Formula  Space group  System  Method  Result
ordered Sr0.5Ca0.5TiO3  #121  ε_[110] = -1%, uniaxial  PBE  total energy per atom referenced to zero strain 0.531 meV/atom; uniaxial stress (+ tensile, − compressive) -1.917 GPa
MoWO6  P4mm  -1.2% biaxial strain in the (110) plane  CHGNet 0.3.0 (machine-learned potential)  avg. in-plane stress (+ = tension) -4.718 GPa